Simulation summary

1. SrPd$_6$Si$_4$ in No. 187: r²SCAN interband ε2 (3 eV) 12, interband ε2 (5 eV) 6.7
2. CeZnGe in No. 194: r²SCAN interband ε2 (0.5 eV) 16, interband ε2 (0.75 eV) 17, interband ε2 (1 eV) 27, interband ε2 (1.25 eV) 18, interband ε2 (1.5 eV) 21, interband ε2 (2 eV) 21
3. Zr$_2$AuGa$_2$ in No. 127: r²SCAN interband ε2 (0.5 eV) 29, interband ε2 (0.75 eV) 33, interband ε2 (1 eV) 25, interband ε2 (1.25 eV) 25, interband ε2 (1.5 eV) 23, interband ε2 (2 eV) 21
4. Sc$_2$NiAu in No. 225: r²SCAN interband ε2 (3 eV) 6.5, interband ε2 (5 eV) 11